Calculated properties

When Va(O) in O1 P1 Y1 Zn1 in R-3m (Δμ at the growth limit of lowest defect ΔHf) is calculated with r2SCAN with HSE06 band edges (remark: further charges may be stable), the formation energy with Fermi level in mid gap is 1.95 eV.
We ran r2SCAN+rVV10 with HSE06 band edges on S(As) in As2 Ba1 Ga2 in P21/c (4e position (0.29, 0.11, 0.97), grown under conditions most conducive to this defect) (remark: further charges may be stable) and found that its formation energy with Fermi level at valence band top (charge +1) is 0.45 eV, its formation energy with Fermi level at valence band top (charge 0) is 1.76 eV, its formation energy with Fermi level at valence band top (charge -1) is 2.95 eV and its formation energy with Fermi level at valence band top (charge -3) is 6.53 eV.